First-principles data

Q: What does rev-vdW-DF2 on r2SCAN+rVV10 geometries give for the reaction As-Se + HF → As-F + H-Se of one molecule with one As-Se bond in amorphous As2Se3 (at one 2.43 Å bond picked for a low product, with the attacked As bonded to 3 Se, and the leaving Se to 2 As at an angle of 88° to the bond) (remark: not checked against measurements; a learned potential made the glass)?
A: The energy of the unreacted molecule adjacent to the bond vs. the isolated molecule and guest-free glass is -0.40 eV.

Q: What does r²SCAN give for Ru (space group Fm-3m) (in uniaxial strain normal to (111), lateral lattice held) (remark: run without spin, though a magnetic state lies lower at the highest stress; past the first instability in r2SCAN)?
A: The minimum phonon frequency over q-points commensurate with a small supercell at a tensile strain of 6% (excluding acoustic modes at Γ, imaginary given as negative) is -2.47 THz, the minimum phonon frequency over q-points commensurate with a small supercell at a tensile strain of 9% (excluding acoustic modes at Γ, imaginary given as negative) is -3.93 THz and the minimum phonon frequency over q-points commensurate with a small supercell at a tensile strain of 15% (excluding acoustic modes at Γ, imaginary given as negative) is -5.25 THz.

Task: estimate the r²SCAN result for a pair made of N on the O site and Y on the Hf site in HfO2 (space group Pca2_1) (lowest-energy structure taken separately for each charge) (remark: not checked against measurements).
Answer: lowest principal value of the force dipole tensor at defect charge q = 0 (positive when it dilates the crystal) 5.3 eV, second-largest principal component of the elastic dipole tensor for charge state 0 (positive if the defect expands the lattice) 17.1 eV and highest principal component of the elastic dipole tensor, P_max (charge state 0, positive for expansion of the host) 23.2 eV

Q: What does GGA-PBEsol give for non-polar orthorhombic (Pbcn) Hf0.5Zr0.5O2 (clamped to the polar phase's (011) plane at +2% biaxial strain, in its own lowest orientation, one quasi-random Hf16Zr16O64 cell) (remark: not checked against measurements)?
A: The min(a_pc, b_pc, c_pc) is 4.859 Å, the intermediate axis length of the pseudocubic unit cell is 5.347 Å and the longest pseudocubic lattice constant is 5.610 Å.

Task: estimate the rev-vdW-DF2 result for B at a subsurface interstitial site of the Si/Ti-terminated Ti5Si3(0001) surface (2.1 B/nm², most stable site at a depth of 2.15–4.3 Å) (remark: this method missed its lab check on pure metals).
Answer: energy change on absorbing one boron atom from BH3 gas, leaving 3/2 H2 in the gas phase (negative if energy is released) -2.34 eV and energy relative to adsorbed B -1.92 eV

Task: estimate the GGA-PBEsol result for polar orthorhombic (Pca21) ZrO2 with N on 3.12% of the anion sites and compensating vacancies on 1.56% of the O sites (lattice-matched to the (111) plane of the polar phase at -2% biaxial strain, in its own lowest-energy orientation, Zr32O61N2 supercell) (remark: not checked against measurements).
Answer: relative energy with respect to the ferroelectric Pca2_1 film 0.0 meV per formula unit

Task: estimate the TASK result for near-interface V_O, amorphous SiO2 on 1L MoS2 (interface 2, depth 3.5 Å into a-SiO2, 2 silicon neighbors) (remark: one site in one model; includes a wider rearrangement of the stack; not converged with the cell's size; the same calculation in HSE06 missed its lab check).
Answer: disproportionation energy U_eff for 2 D^q → D^(q+1) + D^(q−1), q = +1 -0.82 eV

Task: estimate the DD-r2SCAN result for Ca on La's site next to a vacancy of O in rhombohedral LaAlO3 (space group R-3c) (in its lowest form at each charge) (remark: rough, as the host's stress is far from linear; the supercell may bias an open shell's anisotropy; not checked against measurements).
Answer: strain derivative of the formation energy in charge state 0 under tensile biaxial strain in the (001) plane 63 meV/%, dE_f/dε for uniaxial stress ∥ [100] (ε > 0 in tension, q = 0, min. over orientations) -10 meV/% and dE_f/dε for uniaxial stress ∥ [100] (ε > 0 in tension, q = 0, max. over orientations) 27 meV/%

Q: What does optB88-vdW//rev-vdW-DF2 give for the reaction CH3OH* → CH3* + OH* on Mo(110) precovered with 1.7 C6H6 per nm² (1.75 nm² cell) (remark: the same calculation in rev-vdW-DF2 missed its lab check on clean surfaces' barriers; the program warned about an electronic state; the clean surface's cell may differ in width)?
A: The ΔΔE_TS (covered − clean, each vs. gas phase) is -0.02 eV.

Task: estimate the GGA-PBEsol result for perovskite NaTaO3 ((001) film at +2% biaxial strain, space group Cm, pseudocubic axes a ≤ b, single domain at 0 K and fixed strain) (remark: the same calculation in r2SCAN+rVV10 missed its lab check; a very soft mode makes the permittivity uncertain normal to the film; the cell is polar, so this may be a frozen ferroelectric's response; the soft mode is very sensitive to the pseudopotentials).
Answer: directionally averaged static relative permittivity ε_r 237, static dielectric constant perpendicular to the film 83.7, static dielectric constant ε_0 in the a direction 164, b-axis static k value 463 and static ε_r along c 83.7

Task: estimate the r²SCAN result for Al3Sc (space group Pm-3m) (L12 structure, in shear on (001) along [100], other stresses relaxed) (remark: this method missed its lab check; in r2SCAN an instability sets in before the peak; the crystal gives way abruptly).
Answer: ideal shear strength (first maximum of the true stress) 11.5 GPa

Q: What does r²SCAN give for an In atom (bonded to 6 O; 2.99 Å from the defect) at interstitial H (charge +1; as a hydroxyl; nearest metals In at 2.6 Å, In at 2.7 Å, In at 2.8 Å, In at 2.9 Å and In at 3.0 Å) in amorphous In-Zn oxide (In:Zn = 2:1) (remark: not checked against measurements; a learned potential made the glass; without the cell's charged background, about 0.2 eV higher per unit of positive charge; with the core hole its sign may differ)?
A: The initial-state In 1s binding energy relative to the average for indium in the defect-free film is -0.14 eV and the initial-state contribution to the In 1s binding energy shift, referenced to the same atom with no defect present is 0.22 eV.

Q: What does DD-PBE0 on HSE06 geometries give for Ru on the Ti site in rutile (TiO2) (charge +3, spin 1/2, about Cs symmetry, nucleus: Ti with 6 O at 1.88 to 2.14 Å, 3.68 Å from the atom with the most spin, mean of 4 alike) (remark: not checked against measurements; the sign means little, as η is near 1)?
A: The quadrupole coupling constant eQV_zz/h for titanium-47 is 24.1 MHz.

Task: estimate the B3LYP-D4/C-PCM result for aqueous-phase scission of the silicon–germanium bond in SiH2(GeH3)-GeH3 (a molecular model for SiGe) by the OH⁻ ion (1 extra explicit H2O, etchant concentration 1 mol/L, stepwise via adduct) (remark: this method missed its lab check; with so few waters the barrier may be far off; ωB97M-V's barriers for Ge and SiGe are far above those from measured etch rates).
Answer: Gibbs free energy increase at 25 °C between the two points that define the ωB97M-V barrier 45.4 kJ/mol

Q: What does HSE give for Ge on Ga's site next to a vacancy of Ga in wurtzite GaN (space group P63mc) (net spin 2 μB at charge 0 and 1 μB at charge -1) (remark: such values missed their lab check)?
A: The Franck–Condon relaxation energy in charge state 0 after a vertical transition from charge state -1 is 0.51 eV, the electron–phonon coupling strength (Huang–Rhys factor) in charge state 0, from the geometry of charge state -1 is 12, the effective phonon energy at charge 0, 0/-1 configuration coordinate is 36 meV, the Franck–Condon relaxation energy in charge state -1 after a vertical transition from charge state 0 is 0.60 eV, the electron–phonon coupling strength (Huang–Rhys factor) in charge state -1, from the geometry of charge state 0 is 13 and the effective phonon energy at charge -1, 0/-1 configuration coordinate is 39 meV.

Task: estimate the r²SCAN result for one H atom captured in an O vacancy in a-InGaMgO_x (In:Ga:Mg = 1:1:1) (q = +1, H–In = 1.78 Å, nearest O at 2.57 Å from H) (remark: a learned potential made the glass; this method's wavenumbers just missed their lab check).
Answer: highest harmonic vibrational frequency of H 1562 cm^-1 and QTAIM charge of H -0.44 e

Task: estimate the DD-r2SCAN result for Sb on La's site in hexagonal La2O3 (space group P-3m1) (net spin 0 μB at charge +2 and 1 μB at charge +1, in a metastable form at charge +2) (remark: one charge is never the lowest (negative U); the host also self-traps holes; such values missed their lab check).
Answer: vertical emission energy for recombination of a valence band hole with the defect in charge state +1 0.91 eV and vertical valence-band-to-defect transition energy, initial charge +2 4.10 eV

Task: estimate the ωB97M-V/C-PCM//B3LYP-D4 result for Si-C bond breaking by aqueous F⁻/NH4⁺ etchant in the Si(OH)2F-CH3 cluster model of low-k carbon-doped oxide (1 M pre-complexed etchant, +3 explicit H2O, associative route) (remark: this method missed its lab check; the change with temperature is unreliable).
Answer: per-bond log10 TST rate (rate in s⁻¹) for 1 M preassociated etchant at T = 80 °C -13.2

Task: estimate the r²SCAN result for Rh on the W site in WO3 (space group P2_1/c) (remark: this charge state isn't settled).
Answer: nearest-neighbour Rh–O distance, charge state +3 1.80 Å and Rh dopant offset from the lattice site at q = +3 0.24 Å

Q: What does rev-vdW-DF2 give for Zr(CH3CH(CH2)CH3)Cp2Cl adsorbed on Al-terminated D023-ZrAl3(110) (remark: this method missed its lab check)?
A: The formation energy referenced to solid Zr and gas-phase CH4, HCl and H2 is 9.62 eV.

Q: What does LC-ωPBE-D3(BJ)/SMD//B3LYP-D4 with no outer waters and a literature proton hydration energy give for the aqueous equilibrium [Bi(CH3N5)(OH)(H2O)5]²⁺ ⇌ [Bi(CH3N5)(OH)2(H2O)3]⁺ + H2O + H⁺ (ligand, in any protonation state: 5-aminotetrazolate) (remark: the same calculation in ωB97M-V/SMD missed its lab check; the method's mean absolute error on like measurements is 4.1 log units)?
A: The acidity constant pK_a at 25 °C is 1.3.

Q: What does transition-state theory on r2SCAN+rVV10 with RPBE's prefactor give for a single Ni adatom at a close-packed step of fcc Co(100) (remark: this method missed its lab check on barriers)?
A: The edge-diffusion jump rate per path along the base of the step at 25 °C is 5e+06 s⁻¹, the edge-diffusion jump rate per path along the base of the step at 100 °C is 7.6e+07 s⁻¹, the edge-diffusion jump rate per path along the base of the step at 250 °C is 1.7e+09 s⁻¹ and the edge-diffusion jump rate per path along the base of the step at 400 °C is 9.6e+09 s⁻¹.

Task: estimate the r2SCAN molecular dynamics result for the recoil ejection of Cl from the surface of reconstructed a-InGaZnO4 surface with OH, further modified with 0.9 HCl per nm² (outward normal impulse on an outermost chlorine atom bound to 1 surface indium atom, recoil energy 4.817 eV, one trajectory in a 1.16 nm² simulation cell at 0 K) (remark: a learned potential made the glass).
Answer: maximum restoring force on the Cl atom 1.71 eV/Å, outward normal displacement of Cl at peak force 0.73 Å, ejection angle from the surface normal as the Cl clears the surface 16 °, kinetic energy of the outgoing chlorine atom transverse to the surface normal as it comes free 0.13 eV, slab kinetic energy at the moment of Cl escape 0.16 eV and Δr_max of the slab atoms as the ejected Cl comes clear 0.96 Å

Q: What does GGA-PBEsol give for the band of the torsion of OH bonded to Si (one mode per cell) at the reacting site before the step O-H* + O-MoOCl3* → (O)2MoOCl2* + HCl (earlier: MoOCl4 binds at O-H and loses Cl as HCl) on amorphous SiO2 with a surface OH density of 4.1 nm⁻² (1.5 nm² supercell) (remark: not checked against measurements; one small patch, and a learned potential made the glass; less sure, as it couples to atoms that were held; rough, from few k-points)?
A: The in-plane IR intensity per cell (x + y) is 67 km/mol.

Q: What does HSE give for As on the O site in ZnO (total magnetization (μB): 0 for q = +5, 1 for q = +4, metastable minimum for q = +5) (remark: it has rearranged away from the named sites; one charge is never the lowest (negative U); the same atoms are lower as another defect; an unsure charge correction)?
A: The configuration coordinate displacement ΔQ for the +5/+4 transition is 12.22 amu^½ Å and the largest shift in atomic position between the relaxed +5 and +4 charge states is 1.14 Å.

Q: What does r2SCAN-D4//ωB97X-D3(BJ) give for the gas-phase dissociation Hf(GeH3)(NMe2)3 → Hf(GeH3)(NMe2)2 + NMe2 (remark: not checked against measurements)?
A: The BDE at 0 K is 4.14 eV.

Task: estimate the RPBE on r2SCAN geometries result for Ti migration by the vacancy mechanism in MoP (space group P-6m2) (on Mo's site, paired with a vacancy of Mo) (remark: the same calculation in r2SCAN missed its lab check; a structure wasn't relaxed in its final electronic state; a saddle isn't fully relaxed).
Answer: diffusion activation energy at constant vacancy concentration 3.82 eV

Task: estimate the r2SCAN+rVV10 result for S/Ag(111) with 3.5 S atoms nm⁻² adsorbed on the originally clean surface (surface unit cell of 0.86 nm²) (remark: this method missed its lab check on level shifts).
Answer: work function 5.72 eV and Φ(modified) − Φ(unmodified) 1.22 eV

Q: What does r²SCAN give for an O atom (bonded to 1 In and 3 Zn; 3.44 Å from the defect) at an O vacancy with one H 2.9 Å away (charge -1; as H on metal; the missing O was bonded to 4 Zn; the metals nearest to the vacant site are Zn at 1.1 Å, Zn at 1.6 Å, Zn at 2.2 Å, Zn at 3.2 Å and Zn at 3.3 Å) in amorphous In-Ga-Zn-O (In:Ga:Zn = 1:1:4) (remark: such values missed their lab check; a learned potential made the glass; metals trap two of the electrons, and in HSE06 such forms are almost never as stable as charge +1; includes a lasting rearrangement of the glass)?
A: The ¹⁷O NMR quadrupolar coupling parameter C_Q is 2.64 MHz and the quadrupolar asymmetry is 0.47.

Q: What does transition-state theory on HSE06//r2SCAN+rVV10 give for a single Au adatom on single-layer WS2 with its in-plane lattice constant expanded by 1.5% in both directions (remark: the same calculation in r2SCAN+rVV10 missed its lab check on barriers; the prefactor is assumed, and may be tenfold off; only a scale, as the barrier is under 3 kT)?
A: The hop frequency per pathway in the easiest direction at 100 °C is 5e+11 s⁻¹, the hop frequency per pathway in the easiest direction at 250 °C is 1.5e+12 s⁻¹ and the hop frequency per pathway in the easiest direction at 400 °C is 3.1e+12 s⁻¹.

Q: What does LAK on r2SCAN geometries give for a Zn atom (bonded to 4 O; 2.10 Å from the defect) at an O vacancy (charge +2; the missing O was bonded to 2 In and 1 Zn; nearest metals Zn at 2.1 Å, In at 2.4 Å, In at 2.8 Å, Zn at 3.1 Å and Zn at 3.1 Å) in amorphous In-Ga-Zn-O (In:Ga:Zn = 2:1:3) (remark: such values missed their lab check; a learned potential made the glass; includes a lasting rearrangement of the glass)?
A: The C_Q(⁶⁷Zn) is -14.5 MHz.

Task: estimate the LAK on r2SCAN geometries result for a Ga atom (neighbours O at 1.83, 1.85, 1.88 and 1.91 Å; nearest metal Zn at 3.17 Å; 4.55 Å from the defect) at an O vacancy holding one H (charge 0; as H on metal; the missing O was bonded to 2 Ga and 1 Zn; nearest metals Ga at 1.5 Å, Zn at 2.0 Å, In at 3.0 Å, Zn at 3.2 Å and Zn at 3.3 Å) in amorphous In-Ga-Zn-O (In:Ga:Zn = 1:1:2) (remark: not checked against measurements; a learned potential made the glass; the isotropic part lacks core polarization; this form is never the stable one in HSE06).
Answer: isotropic hyperfine parameter for ⁶⁹Ga 118 MHz, ⁶⁹Ga principal HFCC (smallest in magnitude) 113 MHz, intermediate-magnitude ⁶⁹Ga A-tensor principal component 113 MHz and ⁶⁹Ga hyperfine principal value (largest in magnitude) 126 MHz